r2SCAN+rVV10 predicts that perovskite SrHfO3 with 2 substitutional Na_Sr and 1 V_O in 8 formula units (lowest arrangement found, stress-free, space group Pm) (remark: not checked against measurements) has a largest displacement of O from its ideal site of 0.65 Å.
r2SCAN+rVV10 gives perovskite CaTiO3 with 1 substitutional Zn_Ti and 1 V_O in 8 formula units (lowest arrangement found, stress-free, space group P1) (remark: not checked against measurements) a largest displacement of O from its ideal site of 0.55 Å.